Calculated properties

Within r²SCAN+U+rVV10, CsNaMnCl6 (cesium sodium manganese chloride) (#149) is found to have an average Bader volume of Cs of 38.8 Å3, an average Bader volume of Na of 8.9 Å3, an average Bader volume of Mn of 8.4 Å3 and an average Bader volume of Cl of 32.6 Å3.
Within DFT-r2SCAN, the Fe-Al compound Fe5Al (#12) is found to have an average Bader volume of Fe of 12.8 Å3 and an average Bader volume of Al of 7.7 Å3.
Within r²SCAN+rVV10, Tl2InUS4 (thallium indium uranium sulfide) (#10) is found to have an average Bader volume of Tl of 29.8 Å3, an average Bader volume of In of 16.6 Å3, an average Bader volume of U of 20.7 Å3 and an average Bader volume of S of 27.3 Å3.
La2Zn4InSi3 (lanthanum zinc indium silicide) (#115) was studied in DFT-r2SCAN, where its average Bader volume of La equals 22.6 Å3, its average Bader volume of Zn equals 16.0 Å3, its average Bader volume of In equals 21.9 Å3 and its average Bader volume of Si equals 21.9 Å3.
Ti4NbN2 (titanium niobium nitride) (#166) was studied in DFT-r2SCAN, where its average Bader volume of Ti equals 11.7 Å3, its average Bader volume of Nb equals 23.7 Å3 and its average Bader volume of N equals 11.2 Å3.
MoFe4Pt5 (P4/mmm) was studied in DFT-r2SCAN, where its average Bader volume of Mo equals 12.8 Å3, its average Bader volume of Fe equals 10.2 Å3 and its average Bader volume of Pt equals 17.6 Å3.
Within DFT-r2SCAN, spinel CuHf2S4 is found to have an average Bader volume of Cu of 13.9 Å3, an average Bader volume of Hf of 12.6 Å3 and an average Bader volume of S of 24.6 Å3.
C24H24Cl2CuN8O10 (P-1) was studied in r²SCAN+rVV10, where its average Bader volume of Cu equals 9.7 Å3, its average Bader volume of C equals 10.0 Å3, its average Bader volume of O equals 16.7 Å3, its average Bader volume of N equals 12.6 Å3, its average Bader volume of H equals 5.6 Å3 and its average Bader volume of Cl equals 5.6 Å3.
the Zr-Ti-Nb compound ZrTi2Nb (#51) was studied in DFT-r2SCAN, where its average Bader volume of Zr equals 21.0 Å3, its average Bader volume of Ti equals 15.2 Å3 and its average Bader volume of Nb equals 24.7 Å3.
Within DFT-r2SCAN, the Zr-Ir-In compound ZrIrIn5 (#123) is found to have an average Bader volume of Zr of 17.5 Å3, an average Bader volume of Ir of 23.9 Å3 and an average Bader volume of In of 22.3 Å3.
Ba7Cr(BO3)6 (#2) was studied in r²SCAN+U, where its average Bader volume of Ba equals 24.0 Å3, its average Bader volume of Cr equals 7.1 Å3, its average Bader volume of B equals 1.7 Å3 and its average Bader volume of O equals 15.6 Å3.
Within DFT-r2SCAN, the Ta-Mo-Ga compound Ta2MoGa (#123) is found to have an average Bader volume of Ta of 16.0 Å3, an average Bader volume of Mo of 17.7 Å3 and an average Bader volume of Ga of 16.4 Å3.
Within DFT-r2SCAN, the Pd-Cu-Ga compound Pd2CuGa (#225) is found to have an average Bader volume of Pd of 16.1 Å3, an average Bader volume of Cu of 11.0 Å3 and an average Bader volume of Ga of 11.6 Å3.
Fe5CoSi2 (iron cobalt silicide) (#115) was studied in DFT-r2SCAN, where its average Bader volume of Fe equals 10.5 Å3, its average Bader volume of Co equals 11.1 Å3 and its average Bader volume of Si equals 12.2 Å3.
Mg2TeS4 (#43) was studied in DFT-r2SCAN, where its average Bader volume of Mg equals 6.0 Å3, its average Bader volume of Te equals 19.0 Å3 and its average Bader volume of S equals 30.0 Å3.
Ba2AgTeO6 (#87) was studied in DFT-r2SCAN, where its average Bader volume of Ag equals 14.6 Å3, its average Bader volume of Ba equals 22.5 Å3, its average Bader volume of Te equals 8.5 Å3 and its average Bader volume of O equals 13.2 Å3.
Within r²SCAN+U, CrTiGeO6 (P42nm) is found to have an average Bader volume of Cr of 6.8 Å3, an average Bader volume of Ti of 6.7 Å3, an average Bader volume of Ge of 6.0 Å3 and an average Bader volume of O of 11.4 Å3.
Cs3TiF8 (cesium titanium fluoride) (#63) was studied in DFT-r2SCAN, where its average Bader volume of Cs equals 36.6 Å3, its average Bader volume of Ti equals 6.5 Å3 and its average Bader volume of F equals 16.8 Å3.
ScAl3C3 (scandium aluminum carbide) (#194) was studied in DFT-r2SCAN, where its average Bader volume of Sc equals 9.3 Å3, its average Bader volume of Al equals 4.3 Å3 and its average Bader volume of C equals 19.6 Å3.
Within DFT-r2SCAN, Mg3Pd5 (Pbam) is found to have an average Bader volume of Mg of 5.4 Å3 and an average Bader volume of Pd of 21.3 Å3.
Na5B2P3O13 (#4) was studied in DFT-r2SCAN, where its average Bader volume of Na equals 8.7 Å3, its average Bader volume of B equals 1.2 Å3, its average Bader volume of P equals 2.8 Å3 and its average Bader volume of O equals 16.4 Å3.
the Ta-Rh-Au compound TaRhAu2 (#119) was studied in DFT-r2SCAN, where its average Bader volume of Ta equals 13.0 Å3, its average Bader volume of Rh equals 16.0 Å3 and its average Bader volume of Au equals 17.8 Å3.
Cu6AlGe (copper aluminum germanide) (#25) was studied in DFT-r2SCAN, where its average Bader volume of Cu equals 12.6 Å3, its average Bader volume of Al equals 7.5 Å3 and its average Bader volume of Ge equals 14.6 Å3.
Within DFT-r2SCAN, the Ba-Sr-Ca compound BaSr6Ca5 (#71) is found to have an average Bader volume of Ba of 48.6 Å3, an average Bader volume of Sr of 38.8 Å3 and an average Bader volume of Ca of 67.6 Å3.